With r2SCAN, we obtain for Mn<sub>2</sub>Hf in #166 a net magnetic moment μ of 0.72 Bohr magnetons per atom.
Calculations on RuCuZn2 in Cmcm with r2SCAN yield an E<sub>f</sub> of -0.09 eV per atom.